Computed values

We ran HSE06 on a (100)-oriented surface of CuNiNb6 (I4/mmm) (9.3 Å film) and found that its electronic DOS in a window of about ±0.2 eV centered on the Fermi energy is 0.736 states/eV per atom.

When Al2GaLa2Si3 (Pm) is calculated with optB88-vdW, the electronic DOS in a window of about ±0.4 eV centered on the Fermi energy is 0.443 states/eV per atom.

When a (100)-oriented surface of Y4CSn2 (I4/mmm) (4.7 Å film) is calculated with HSE06, the ionization potential is 3.23 eV.

We ran r²SCAN on ScHfGe2Sb2 (Imma) and found that its ΔEf is -0.53 eV atom⁻¹.

When the (110) surface of B2 VRu (Pm-3m) (16.8 Å film) is calculated with SOGGA, the calculated electronic band gap is 0.00 eV. Experiment gives bulk VRu (CsCl type, Pm-3m) a band gap of 0 eV (a metal, no gap).

When Sr4As3PF4 (Cm) is calculated with optB88-vdW, the electronic DOS in a window of about ±0.4 eV centered on the Fermi energy is 0.164 states/eV per atom.

We ran GGA-PBEsol on the (010) surface of Bi2Te2Se (P21/m) (8.7 Å film) (remark: doubtful: the cells may differ in a second way, such as a distortion that only some of them made, so their differences needn't come from the stated change) and found that its CBM depth below vacuum is 4.73 eV.

We ran vdW-DF3-opt1 on a (100)-oriented surface of Ba4AsBr5 (Immm) (9.7 Å film) (remark: doubtful: it includes the strain energy of another functional's geometry) and found that its surface formation energy is 0.49 J m⁻².

We ran r²SCAN on the point defect C_B (6-fold site) in Ir3ZrB4 (P63/m) (1 in 16) and found that its electronic DOS in a window of about ±0.4 eV centered on the Fermi energy is 0.258 states/eV per atom.

We ran r2SCAN+D3(BJ)+SOC on the (101) surface of WIr5Al4 (P4/mmm) (11.4 Å film) and found that its work function φ is 4.04 eV.

We ran HSE06 on Sc substituting for Zr in Hf3Zr3In (P63/m) (1 in 12) and found that its substitution energy is -0.10 eV.

When the point defect Hg_Al (site 3 of 3) in Al8CoLa2 (Cmmm) (1 in 24) is calculated with r²SCAN, the substitution energy is 0.74 eV.

We ran PET-MAD-S 1.6 (machine-learned potential) on AuPd2Zr (I4/mmm) and found that its average volume per atom is 16.8 Å3/atom.

When ordered Mo0.5W0.5Pt2Si3 (Pm) is calculated with MACE-MPA-0 (machine-learned potential), the aggregate shear-wave velocity VS is 2.776 km s⁻¹ and the elastic-constant Debye temperature TD is 377.1 K.

We ran r²SCAN on a neutral Sb vacancy in Sc4GaC2Sb (P-6m2) (32-atom cell) and found that its electronic DOS in a window of about ±0.4 eV centered on the Fermi energy is 0.345 states/eV per atom.

When Ta3MoGa2C2 (P3m1) is calculated with r2SCAN+SOC, the ΔEf is -0.49 eV atom⁻¹.